DFT results

With HSEsol, we obtain for B1 BaS a calculated bandgap of 2.96 eV. In the lab, BaS (Fm-3m) shows a band gap of 4.0 eV.
With r2SCANh, we obtain for KY(TeO3)2 (space group Pnma) (on the r2SCAN structure) a calculated bandgap of 4.14 eV.
Calculations on calomel (HgCl) with HSE yield a calculated bandgap of 4.13 eV. As measured, HgCl (I4/mmm) has a band gap of 3.5 eV.
With G0W0@r2SCAN, plus r2SCAN's shift by spin-orbit coupling, we obtain for yellow-phase CsSnI₃ (geometry optimized at the r²SCAN+rVV10 level) a calculated bandgap of 3.23 eV.